{"formula": "OH-terminated amorphous HfO₂ (6.7 OH nm⁻²)", "case": "reaction MoCl5 → MoCl4* + Cl* at a full inhibitor layer of bis(dimethylamino)dimethylsilane (bound by SiMe2(NMe2)2 + H* → SiC4H12N* + C2H7N; 1.7 per nm²), less one molecule per cell,, supercell area 1.19 nm², p_gas = 10 Pa", "xc": "transition-state theory on rev-vdW-DF2//r2SCAN+rVV10", "remark": "not checked against measurements; from a constrained structure, not a true saddle; in the adsorbed product the ligand only bridges to the surface; its electronic state is in doubt; one patch of a glass that a learned potential made; the product can fall back, so it assumes a further step that takes 1 s; the top lies beyond the product, and no barrier on the way was located; with estimated vibrations", "log10(net TOF / s⁻¹) at 550 °C, without competing reactions": -3.6}
{"formula": "CH4 adsorbed on bare Si(100), with buckled dimers (p(2×2))", "case": "coverage 0.85 per nm², intact", "xc": "r2SCAN+rVV10", "net Bader charge of the adsorbate [e]": -0.01, "adsorption-induced vacuum level shift [eV]": -0.10}
{"formula": "amorphous Si₃N₄ surface with 4.3 NH₂ nm⁻² and 4.3 NH nm⁻²", "case": "reaction [C2H3O2]* + Hf(OtBu)4 → OtBu* + [C2H3O2]Hf(OtBu)3 (Hf(OtBu)4 = tetrakis(tert-butoxo)hafnium) at a full inhibitor layer of acetic acid (bound by AcOH + NH2* → C2H3O2* + NH3; 4.3 per nm²), less one molecule per cell,, supercell area 1.16 nm², p_gas = 10 Pa", "xc": "transition-state theory on HSE06-D3(BJ)//r2SCAN+rVV10", "remark": "not checked against measurements; an unconfirmed saddle; crowded by its periodic images; its edge-sharing tetrahedra may be unusually reactive; one patch of a glass that a learned potential made; the slab has a lower form; with estimated vibrations", "log10(net TOF / s⁻¹) at 150 °C, without competing reactions": -35.1, "log10(net TOF / s⁻¹) at 250 °C, without competing reactions": -29.9, "log10(net TOF / s⁻¹) at 350 °C, without competing reactions": -26.3}
{"formula": "InGaZnO₄ (amorphous, low density, 4.75 g/cm³)", "case": "O atom (bonded to 1 In and 2 Ga at 1.86 to 2.13 Å), no defects, quench #3", "xc": "DFT-r2SCAN", "remark": "such values missed their lab check; a learned potential made the glass", "oxygen-17 quadrupolar coupling C_Q [MHz]": 5.93, "η (EFG)": 0.33}
{"formula": "HfO₂:Si in the polar orthorhombic phase at 12.5% cation substitution, the dopants filling adjacent (100) cation planes in turn", "case": "fully relaxed Hf₂₈Si₄O₆₄ supercell, single-domain, x_1 along the long axis and x_3 along P, with P referenced to fluorite", "xc": "r2SCAN+rVV10", "remark": "not checked against measurements", "C44 [GPa]": 95, "C55 [GPa]": 78, "C66 [GPa]": 122}
{"formula": "isolated neutral Ca–Ta atom pair", "case": "spin treatment: unrestricted, state: lowest found", "xc": "scalar-relativistic r2SCAN", "⟨S²⟩ at 0.7 Å": 0.75, "⟨S²⟩ at 0.8 Å": 0.75, "⟨S²⟩ at 0.9 Å": 3.76, "⟨S²⟩ at 1 Å": 0.76, "⟨S²⟩ at 1.1 Å": 3.76, "⟨S²⟩ at 1.2 Å": 3.76}
{"formula": "amorphous phase of In-Ga-Zn-O with 2:2:1 cation stoichiometry", "case": "O atom (bonded to 2 In and 1 Ga; 2.93 Å from the defect) at interstitial H (charge -1; as a hydroxyl; nearest metals Zn at 2.5 Å, In at 2.7 Å, Zn at 2.7 Å, In at 3.0 Å and Ga at 3.1 Å)", "xc": "HSE06 on r2SCAN geometries", "remark": "such values missed their lab check; a learned potential made the glass; metals trap two of the electrons, and in HSE06 such forms are almost never as stable as charge +1", "oxygen-17 quadrupolar coupling C_Q [MHz]": 5.35}
{"formula": "zinc-blende gallium monoarsenide", "sg": "#216", "case": "P interstitial defect, at the global minimum of its migration energy profile", "xc": "DFT-PBEsol", "remark": "a rival form or path lies close; the same calculation in r2SCAN missed its lab check", "relaxation volume in charge state +1 with the Fermi level at the valence band maximum [Å^3]": 24.9, "relaxation volume ΔV_rel of the +1 charge state, Fermi energy at the conduction band edge [Å^3]": 42.1}
{"formula": "N on O's site in amorphous In-Ga-Zn oxide (In:Ga:Zn = 2:1:2)", "xc": "DFT-HSE06", "remark": "a learned potential made the glass; not checked against measurements, and a related check on crystals missed", "site-to-site standard deviation of the oxygen vacancy filling energy (from ½N₂, charge 0 → -1, EF at the conduction band minimum) [eV]": 0.48, "site-to-site standard deviation of the oxygen vacancy filling energy (from ½N₂, charge +2 → -1, EF at the conduction band minimum) [eV]": 0.79}
{"formula": "electron-induced loss of a singly charged chlorine cation from gas-phase GeHCl₂ leaving neutral GeHCl and 2 free electrons", "xc": "ωB97M-V//ωB97X-D3(BJ)", "remark": "not checked against measurements", "minimum energy thermochemically required for the reaction at 0 K [eV]": 15.52}
{"formula": "amorphous indium gallium oxide with an atomic In:Ga ratio of 3:1", "case": "O atom (bonded to 4 In; 2.47 Å from the defect) at an O vacancy (charge +2; the missing O was bonded to 2 In and 1 Ga; nearest metals In at 2.4 Å, In at 2.5 Å, Ga at 3.0 Å, In at 3.2 Å and Ga at 3.4 Å)", "xc": "HSE06 on r2SCAN geometries", "remark": "such values missed their lab check; a learned potential made the glass", "oxygen-17 quadrupolar coupling C_Q [MHz]": -2.36}
{"formula": "RuSi (ruthenium monosilicide)", "sg": "#221", "case": "free-standing [110] nanowire (d = 0.55 nm), wire stoichiometry Ru₄Si₄, 8 atoms in the 1D unit cell", "xc": "DFT-r2SCAN", "remark": "magnetic here, unlike the bulk, perhaps spuriously", "average bond length change upon relaxation from the ideal cut [%]": -2.5, "maximum internuclear distance across the wire [Å]": 4.3}